First-principles data

Cr3Hf3As2P (P-6) / HSE / formation energy -0.47 eV per atom
MgAl10O16 (R3m), N substituting for O (site 1 of 8), 1 in 16 / r²SCAN / lattice constant a 5.688 Å / c-axis length 27.00 Å / mean distance between the dopant and its 4 nearest neighbours 1.983 Å / volumetric strain based on volume per atom 0.908 %
MoNbSi2C4 (P3m1), Ta substituting for Mo, 1 out of 4 / MS-PBEl / electronic density of states near the Fermi level (within about 0.4 eV) 0.385 states/eV per atom
Co2CsP2 (100) surface (I4/mmm), film 7.3 angstroms in thickness / GGA-PBEsol / electronic density of states near the Fermi level (within about 0.2 eV) 0.604 states/eV per atom / spin polarization ratio near the Fermi energy -10.46 % / highest spin magnetic moment among all atomic sites 0.381 Bohr magnetons
RuAsP (P2/m), Sb substituting for As, 1 out of 8 / GGA-PBEsol / substitution energy 0.93 eV
RuSrGe3 (100) surface (I4mm), film 6.6 angstroms in thickness / HSE / calculated band gap E_g 0.00 eV
B5P2AsSb2 (010) surface (Imm2), film 3.4 angstroms in thickness / HISS / calculated lowest direct band-gap energy E_dir 1.843 eV
Cr5S8 (C2/m), O substituting for S (site 2 of 3), 1 out of 16 / HISS (remark: not the ground state) / net magnetic moment of the simulation cell (spin only) 28 Bohr magnetons / highest spin magnetic moment among all atomic sites 3.027 Bohr magnetons
ZnAg2AsS4 (I-4), Ge substituting for As, 1 out of 4 / r2SCAN-L (remark: doubtful: the cells may differ in a second way, such as a distortion that only some of them made, so their differences needn't come from the stated change) / electronic density of states near the Fermi level (within about 0.4 eV) 0.181 states/eV per atom
ZnCoLa (10-10) surface (P-62m), film 18.2 angstroms in thickness / r²SCAN / mean distance to the closest neighbouring atom 2.603 Å / slab thickness between the outermost nuclei 17.05 Å / shortest nearest-neighbor distance 2.461 Å
TiCo3 (P63/mmc) / PBEsol+SOC / calculated band gap E_g 0.00 eV
Ti4AgAu5 (Cmmm) / r²SCAN (remark: doubtful: the cells may be in different spin or electronic states, so their differences needn't come from the stated change) / electronic density of states near the Fermi level (within about 0.4 eV) 0.936 states/eV per atom
Zn4STe3 (I-42m) / PET-MAD-S 1.6 (machine-learned potential) / Voigt–Reuss–Hill shear modulus 25.97 GPa / E_VRH 66.79 GPa / elastic constant C11 74.63 GPa / elastic constant C12 40.23 GPa / elastic constant C13 41.08 GPa / elastic constant C33 73.74 GPa
Rh3Ru (0001) surface (P6_3/mmc), film 8.6 angstroms in thickness / GGA-PBEsol / electronic density of states near the Fermi level (within about 0.2 eV) 1.480 states/eV per atom
LaEuI4 (C2/c), Te substituting for I (site 2 of 2), 1 out of 16 / GGA-PBEsol / lattice constant a 10.03 Å / cell length b 14.48 Å / c-axis length 7.402 Å / mean distance between the dopant and its 4 nearest neighbours 3.169 Å / volumetric strain based on volume per atom -0.170 %
YLaSbO2 (I4mm) / MACE-MPA-0 (machine-learned potential) / mean atomic volume 21.3 A^3/atom
CaWO4 (I41/a), Pb substituting for Ca, 25% Pb / HSE / lattice constant a 5.330 Å / c-axis length 11.58 Å / mean distance between the dopant and its 8 nearest neighbours 2.582 Å / volumetric strain based on volume per atom 4.153 %
Y2TeSe (P63/mmc), (11-20) surface, 10.2 Å film / PET-MAD-S 1.6 (machine-learned potential) / surface energy γ 0.87 J m⁻²
Ga4Se3S (Cm), 2D form, 2L / r2SCAN+D3(BJ) / mean distance to the closest neighbouring atom 2.406 Å / thickness d from the bottommost to the topmost atom 12.79 Å / average interlayer spacing 7.996 Å
Cr2Ti2C3 (001) surface (C2/m), film 4.8 angstroms in thickness / DFT-LDA (remark: doubtful: it includes the strain energy of another functional's geometry) / surface energy γ 2.81 J m⁻²
BaLaTi2O5 (P4/mmm), K substituting for Ba, 1 in 4 / r²SCAN / substitution energy 1.05 eV
FeTeSe (P2/m), Br substituting for Se, 1 out of 8 / GGA-PBEsol / lattice constant a 5.056 Å / cell length b 3.699 Å / c-axis length 5.959 Å / mean distance between the dopant and its 3 nearest neighbours 2.461 Å / volumetric strain based on volume per atom 1.260 %
FeTa2O6 (C2/m), (010) surface, 5.6 Å film / r²SCAN / E_vac − E_VBM 3.40 eV
K3H2F (Immm) / HSE / formation energy -1.08 eV per atom